compound  case  method  remark  result
wurtzite CoO(0001) with 5.7 bridging OH per nm² (a model of cobalt's native oxide), carrying the product of RuCp2 → C10H9Ru* + H* (by C-H scission, and then H2O leaves to the gas, taking the surface's OH with it)  H2 adsorbed, in-plane cell area 1.40 nm², pressure of the gas 10 Pa  transition-state theory on rev-vdW-DF2//r2SCAN+rVV10  not checked against measurements; the precursor's own reaction is doubtful; this method nearly closes the oxide's gap  common logarithm of the fraction of sites occupied by the intact molecule at equilibrium at 250 °C, disregarding reactions -8.1
amorphous HfO2 surface with an OH density of 6.7 nm⁻²  reaction C6H4N3* + H2O → benzotriazole + OH* at a full inhibitor layer of benzotriazole (bound by benzotriazole + OH* → C6H4N3* + H2O; 4.2 per nm²), surface cell area 1.19 nm²  rev-vdW-DF2//r2SCAN+rVV10  r2SCAN+rVV10 missed its lab check on layers' densities and losses; one patch of a glass that a learned potential made  barrier height measured from the adsorbed state 0.20 eV; apparent activation energy relative to the separated reactants -0.72 eV; adsorbed-product state energy with respect to the isolated reactants -0.75 eV; energy of the separated products relative to the separated reactants 0.16 eV; energy of desorption of the volatile product 0.91 eV
bare copper(111)  reaction [C4H9S]* + AlH3(NMe3) → H* + [C4H9S]AlH2(NMe3) (AlH3(NMe3) = trihydrido(trimethylamine)aluminium) at a full inhibitor layer of butanethiol (bound by BuSH → C4H9S* + ½ H2; 6.1 per nm²), less one molecule per cell,, in-plane cell area 1.48 nm², pressure of the gas 10 Pa  transition-state theory on r2SCAN+rVV10  not checked against measurements; with estimated vibrations  −k_B d ln k_des/d(1/T) of the gaseous product at 250 °C 1.83 eV; log10 of the pre-exponential factor for product desorption in s⁻¹ at 250 °C 19.2; decadic logarithm of the rate constant for release of the gaseous product from the surface in s⁻¹ at 250 °C 1.6
amorphous SiO2 surface with an OH density of 4.1 nm⁻²  reaction O-H* + Y(MeCp)3 → O-Y(MeCp)2* + MeCpH (Y(MeCp)3 = tris(methylcyclopentadienyl)yttrium) at a full inhibitor layer of (dimethylamino)trimethylsilane (bound by SiMe3(NMe2) + H* → SiC3H9* + C2H7N; 2.8 per nm²), surface cell area 1.45 nm²  r2SCAN+rVV10  not checked against measurements; a spectator ligand has slipped on or left its metal; one patch of a glass that a learned potential made; the slab has a lower form  apparent activation energy relative to the separated reactants 2.46 eV; barrier height measured from the adsorbed state 3.23 eV; shift of the transition-state energy by the inhibitor, inhibited less uninhibited surface, each at its best site 3.33 eV